| Compound | Space group | Method | Extinction coefficient κ of the film at a wavelength of 633 nm | Film RI at 633 nm |
|---|---|---|---|---|
| Cs2In4O7 | P-31m, no. 162 | r²SCAN+rVV10 with the gap of HSE06, with independent particles | 0.00 | 2.02 |